Computed values

crystal, space group, system, theory, remark, result
Nb2CP, No. 194, -, r²SCAN, -, DOS within ~0.2 eV of EF 0.314 states/eV per atom
TiSn2SSe5, No. 8, "atomically thin sheet, 1L", PBE+D3(BJ), -, DOS within ~0.2 eV of EF 0.232 states/eV per atom
AuIn2, -, "(110)-cut slab, approximately 9 Å thick", WC, -, DOS within ~0.2 eV of EF 0.377 states/eV per atom
TaNbC2(11-20) surface, No. 187, 9.2 Å thick film, PBE, -, DOS within ~0.2 eV of EF 0.349 states/eV per atom
Mg5Au, No. 155, -, PBE, -, DOS within ~0.2 eV of EF 0.309 states/eV per atom
HfZrS2Te2, No. 6, -, PBE+D3(BJ), -, DOS within ~0.2 eV of EF 0.212 states/eV per atom
Pb2Si, No. 44, -, MS2, -, DOS within ~0.2 eV of EF 0.189 states/eV per atom
AlCu, -, "(11-20)-cut slab, film thickness ~8 Å, {110}-oriented with respect to the parent cubic axes, Rh in place of the outermost Cu", PBE, doubtful, DOS within ~0.2 eV of EF 0.419 states/eV per atom
1T-CrTe2, P-3m1, "sheet, 3 layers", rVV10, -, DOS within ~0.2 eV of EF 0.575 states/eV per atom; spin polarization near the Fermi level 51.15 %; maximum atom-resolved spin moment 2.690 μB
gallium-I, -, -, PW91, -, DOS within ~0.2 eV of EF 0.205 states/eV per atom
CoSO, No. 156, "atomically thin sheet, 2-layer", LDA, -, DOS within ~0.2 eV of EF 1.137 states/eV per atom
B2 PdAl, No. 221, -, PBEsol, -, DOS within ~0.2 eV of EF 0.315 states/eV per atom; mean Fermi velocity ⟨vF⟩ 10.66 10⁵ m/s